First-principles data

KCu4S3 [P4/mmm], r2SCAN structure by LAK + Boltzmann transport with a constant relaxation time (remark: the same calculation in r2SCAN missed its lab check on Hall coefficients for a constant mean free path; so anisotropic that a polycrystal's value can lie far from the mean) → ordinary weak-field Hall coefficient at 295 K (negative if electron-like) (field along a) 9.75 ×10⁻¹⁰ m³/C, ordinary weak-field Hall coefficient at 295 K (negative if electron-like) (field along c) 3.75 ×10⁻¹⁰ m³/C, ordinary weak-field Hall coefficient at 295 K (negative if electron-like) (averaged over directions) 7.75 ×10⁻¹⁰ m³/C
beta-Sr2GeN2, r2SCAN structure, axes a < b < c by r2SCAN + Boltzmann transport with a constant relaxation time (remark: this method missed its lab check on Hall coefficients for a constant mean free path; its Fermi surface is small, so slight doping could change this greatly; the mean Hall coefficient's sign depends on the scattering that is assumed; so anisotropic that a polycrystal's value can lie far from the mean) → ordinary weak-field Hall coefficient at 295 K (negative if electron-like) (field along a) 264 ×10⁻¹⁰ m³/C, ordinary weak-field Hall coefficient at 295 K (negative if electron-like) (field along b) 30.8 ×10⁻¹⁰ m³/C, ordinary weak-field Hall coefficient at 295 K (negative if electron-like) (field along c) -146 ×10⁻¹⁰ m³/C, ordinary weak-field Hall coefficient at 295 K (negative if electron-like) (averaged over directions) 49.7 ×10⁻¹⁰ m³/C